DFT results

With r2SCAN+rVV10, we obtain for the etch step Cl2(g) → Cl (held as an anion, near the surface but with no covalent bond to it) + Cl (on a further Si and a further Si), with the surface's Si-Si parted (the first reaction of Cl2 near the Si-Si back bond of (*Si)SiCl3; once the site has reacted with 2 Cl2) on dimer-reconstructed Si(100)-(2×1) surface with each dimer atom capped by one Cl (1.18 nm² supercell) (remark: includes the strain of a crowded layer) a ΔE_ZPE for the barrier measured from the adsorbed state of 0.01 eV, a difference in zero-point vibrational energy between the transition state and the separated reactants of 0.02 eV, a ZPE correction to the adsorption energy before reaction of 0.01 eV and a zero-point correction to ΔEr, infinitely separated reactants to product of 0.03 eV.
With r2SCAN+rVV10, we obtain for one Pt atom on substrate-free monolayer 1H-MoSe2 with one vacant Mo site (remark: not checked against measurements; leaving the opening costs more) an energy barrier for passing through the monolayer from the landing site of 0.18 eV.
Calculations on the reaction B-O + HF → B-F + H-O of one molecule with one B-O bond in Si30B8O72 model of borosilicate glass with four B for every 15 Si (at one 1.38 Å bond picked for a low product, with the attacked B bonded to 3 O, and the leaving O to 2 B at an angle of 130° to the bond, in the product) with r2SCAN+rVV10 (remark: the glass is a bond-switching model) yield a B(attacked)–O(leaving) distance of 2.60 Å, a separation between the B under attack and the incoming molecule's F of 1.34 Å, a separation between the incoming molecule's F and the transferred H of 3.20 Å and an internuclear distance r from the migrating H to the leaving-group O of 0.97 Å.
With r2SCAN+rVV10, we obtain for Nb- and N-doped o-Hf0.5Zr0.5O2 (Pca2₁), Nb on 6.25% of cation sites and N on 3.12% of anion sites (unstressed, one Hf15Zr15Nb2O62N2 special quasi-random structure, single-domain, long axis labelled 1, positive 3 along the polarization relative to the fluorite parent phase) (remark: not checked against measurements) a piezoelectric coefficient d33 of -1.9 pm/V, a piezoelectric coefficient d31 of -3.7 pm/V, a piezoelectric coefficient d32 of -2.7 pm/V, a piezoelectric coefficient d15 of -3.7 pm/V, a piezoelectric coefficient d24 of 8.5 pm/V and a d33,f piezo coefficient of a clamped thin film (c-axis direction) of -3.85 pm/V.
With r2SCAN+rVV10 on rescaled rev-vdW-DF2 geometries, we obtain for diffusion of subsurface H toward the W(110) surface (1.8 H nm⁻², initial state: lowest-energy site 2.15–4.3 Å deep, final state: lowest-energy site ≤ 2.15 Å deep) an overall ΔE‡ (no ZPE correction) of 0.44 eV.
Calculations on NEt3 adsorbed on amorphous Si2N2O with 1.7 NH2, 3.4 OH and 3.4 NH per nm² (molecularly adsorbed at 0.85 per nm²) with ωB97M-V//r2SCAN+rVV10 (remark: not checked against measurements; one small patch, and a learned potential made the glass; the surface is metastable, as it has a lower form) yield an adsorption energy E_ads (negative = exothermic) of -0.85 eV.
With PBEsol + dilute-defect thermodynamics with r2SCAN vibrations, we obtain for a native aluminum interstitial in ZrAl3 (#139) (Al-Al split interstitial at an Al site, axis close to ⟨001⟩, Al3Zr-type (D0_23) structure) (remark: not checked against measurements) a log10 ceq (per lattice site) at 400 °C, stoichiometric composition of -16.6, a log₁₀ of the thermal-equilibrium defect concentration per lattice site at 400 °C for an 0.2 at.% Al excess of -14.0 and a log₁₀ of the thermal-equilibrium defect concentration per lattice site at 400 °C for an 0.2 at.% Zr excess of -18.8.
With optB88-vdW//rev-vdW-DF2, we obtain for SiH2Cl2 adsorbed on Si-terminated PtSi(011) (axes b < a < c) (remark: the same calculation in rev-vdW-DF2 missed its lab check) an E_ads (negative if bound) of -0.46 eV and a formation energy relative to HCl(g), SiH4(g) and H2(g) of -2.10 eV.
With r2SCAN+rVV10, we obtain for a full inhibitor layer of HCOOH (bound by HCOOH + OH* → CHO2* + H2O) on OH-terminated amorphous Al2O3 (7.2 OH nm⁻²) (inhibitor coverage 4.5 nm⁻² (molecules), 1.11 nm² cell) (remark: one patch of a glass that a learned potential made; sensitive to the site; the slab has a lower form) a highest occupied Kohn-Sham eigenvalue of the slab, measured from the vacuum level of -6.69 eV and an E_CBM − E_vac of the slab of -2.08 eV.
With B3LYP-D4/C-PCM, we obtain for the second transition state in the aqueous oxidation of the Si-C bond of Si(OH)3-CH3 (a cluster model of a low-k organosilicate) by HO2⁻ (3 further explicit waters, etchant at 1 mol/L, multistep oxidation; at this point: C-O forms, Si-C breaks, O-O breaks and H transfer) a distance between the central Si and the leaving C of 2.099 Å and an absolute value of the imaginary frequency of 561 cm⁻¹.
With HSE, we obtain for V_O in a-InGaZnO4 (O coordination 1 In + 3 Zn, mean of 3 sites) (remark: a learned potential made the glass; not checked against measurements) a lowest single-hop migration barrier of the vacancy in charge state +2 of 0.89 eV.
Calculations on an O atom (bonded to 3 In at 2.15 to 2.21 Å) in amorphous oxide with a metal composition of In:Ga:Zn = 5:1:6 (quenched, defect-free, sample ID 4) with LAK on r2SCAN geometries (remark: such values missed their lab check; a learned potential made the glass) yield a ¹⁷O QCC (C_Q) of 2.59 MHz.